DFT results

thortveitite-type calcium pyroarsenate by r²SCAN => density ρ 3.59 g/cm^3, energy above the lowest-energy combination of other phases 9 meV per atom, E_coh 4.98 eV/atom
dysprosium(III) selenide in Pnma by HSE06+D3 => density ρ 8.10 g/cm^3, energy above the lowest-energy combination of other phases -86 meV per atom
Gd3Pd2Tl3 in P-62m by r²SCAN => density ρ 11.07 g/cm^3, energy above the lowest-energy combination of other phases 6 meV per atom, E_coh 3.95 eV/atom, total DOS at the Fermi energy 0.56 per eV per atom
Ga6 Ho1 in P4/nbm by r²SCAN => density ρ 7.33 g/cm^3, energy above the lowest-energy combination of other phases -8 meV per atom, total DOS at the Fermi energy 0.15 per eV per atom
Cu2 S2 Si1 Te2 Zn1 in C2 by r²SCAN => density ρ 5.12 g/cm^3, energy above the lowest-energy combination of other phases 54 meV per atom, E_coh 3.46 eV/atom
Ga1 Y1 Zn3 in I4mm by r²SCAN => density ρ 6.63 g/cm^3, energy above the lowest-energy combination of other phases 6 meV per atom, E_coh 2.74 eV/atom, total DOS at the Fermi energy 0.33 per eV per atom
Ag1 Al1 S1 Se1 in Cc by r2SCAN+rVV10 => density ρ 4.53 g/cm^3, energy above the lowest-energy combination of other phases 3 meV per atom, E_coh 3.98 eV/atom
As2 Fe2 H2 O10 Pb1 in C2/m by r2SCAN+U => density ρ 5.30 g/cm^3, energy above the lowest-energy combination of other phases 7 meV per atom [experimental value: As2 Fe2 H2 O10 Pb1 (carminite, Cccm): density 5.22 g/cm³ (natural mineral, Western Australia)]
Ca7GeRu16O48 in P31m by r²SCAN => density ρ 5.03 g/cm^3, energy above the lowest-energy combination of other phases 49 meV per atom, E_coh 5.13 eV/atom
Ni16 O48 Si15 Sn1 in P1 by r2SCAN+U => density ρ 4.27 g/cm^3, energy above the lowest-energy combination of other phases 44 meV per atom
Sr2Sn in Pnma by r2SCAN+rVV10 => density ρ 4.33 g/cm^3, energy above the lowest-energy combination of other phases -68 meV per atom, E_coh 3.22 eV/atom [experimental value: density 4.29 g/cm³ (NiSiTi type, X-ray diffraction)]
Fe3CoB4 in Amm2 by r²SCAN => density ρ 7.01 g/cm^3, energy above the lowest-energy combination of other phases 23 meV per atom, E_coh 5.68 eV/atom, total DOS at the Fermi energy 0.36 per eV per atom